Zn$_4$Au$_2$Cu$_5$ in No. 12 | r2SCAN meta-GGA | formation energy -0.1 eV/atom
AlEuNaH$_6$ in No. 216 | r2SCAN meta-GGA | formation energy -0.4 eV/atom
Pt$_2$B in No. 194 | r2SCAN meta-GGA | formation energy -0.2 eV/atom
BiCa$_2$ in No. 139 | r2SCAN+rVV10 | formation energy -0.9 eV/atom
Y4SbTe3 in I4/mmm | r2SCAN+rVV10 | formation energy -1.5 eV/atom
PdTlRbCl$_4$ in No. 47 | r2SCAN+rVV10 | formation energy -1.3 eV/atom
C$_{24}$H$_{28}$Ni$_2$ in No. 2 | r2SCAN+rVV10 | formation energy 0.0 eV/atom
Au$_3$RuSc$_4$ in No. 123 | r2SCAN meta-GGA | formation energy -0.8 eV/atom
GaHf$_4$C$_2$S in No. 187 | r2SCAN meta-GGA | formation energy -1.2 eV/atom
Ag$_4$MgSr$_2$Ge$_3$ in No. 115 | r2SCAN meta-GGA | formation energy -0.3 eV/atom
TlNpSbO6 in Imma | r2SCAN+U | formation energy -2.1 eV/atom
Mo3Mn in Pm-3n | r2SCAN meta-GGA | formation energy 0.1 eV/atom
Cu$_2$SrGeSe$_4$ in No. 40 | r2SCAN meta-GGA | formation energy -0.8 eV/atom
IrRhMnO$_6$ in No. 163 | r2SCAN+U | formation energy -1.2 eV/atom
C$_4$H$_4$N$_4$O$_2$ in No. 14 | r2SCAN+rVV10 | formation energy -0.1 eV/atom
NiAs in No. 187 | r2SCAN meta-GGA | formation energy -0.2 eV/atom [expt.: NiAs (P63/mmc): formation enthalpy = -73.291 kJ/mol (single crystal, 298.15 K)]